Calculated properties

r²SCAN run on Nb3AsP2 (space group C2), -0.8% equibiaxial strain in (001) finished: energy relative to the unstrained cell = 3.082 meV/atom, mean in-plane stress, positive in tension = -3.554 GPa
PBEsol run on In2Pt10CS (space group Pmmm), under an applied pressure of 3 GPa finished: density of states within about 0.4 eV of the Fermi level = 0.389 states/eV per atom
r²SCAN run on Cu3NbSe2S2 (space group Cmm2), -1% biaxial strain in the (001) plane finished: hole mass (harmonic mean over directions) = 0.677 m_e, energy relative to the unstrained cell = 1.645 meV/atom, mean in-plane stress, positive in tension = -1.079 GPa
PBEsol run on NbW2Ge2Si4 (space group C2/m) finished: volume = 14 Å³ per atom
PET-MAD-S 1.6 (machine-learned potential) run on YSc4GaN6 (space group P4mm), at 6 GPa finished: volume = 11 Å³ per atom
PBE run on Ge2N2O (space group Cmc2_1), +0.8% equibiaxial strain in (001) finished: calculated smallest direct gap = 2.885 eV
r²SCAN run on NiHf3Si4 (space group Pm) finished: density of states within about 0.2 eV of the Fermi level = 0.441 states/eV per atom
PET-OMat-S (machine-learned potential) run on Hg4K3CsSb4 (space group P2/m), +1.5% axial strain in the [100] direction finished: volume = 38 Å³ per atom
rev-vdW-DF2 run on GaBNP (space group P3m1), at 4 GPa finished: density of states within about 0.2 eV of the Fermi level = 0.161 states/eV per atom, mean Fermi velocity = 11.82 10⁵ m/s
PBEsol run on MnRuCl6, sheet (remark: doubtful) finished: ionization potential = 6.1 eV
PET-OMat-S (machine-learned potential) run on ordered HgS0.6Se0.4 (space group I-4m2), fixed Cd5S3Se2 cell finished: shear modulus (Hill average) = 15.33 GPa, Young's modulus (Hill average) = 41.97 GPa, elastic constant C11 = 79.82 GPa, elastic constant C12 = 31.83 GPa, elastic constant C13 = 48.09 GPa, elastic constant C33 = 62.94 GPa
PBE run on PbFCl-type SrFBr, -3% axial strain in the [110] direction finished: mean electron effective mass = 0.34 electron masses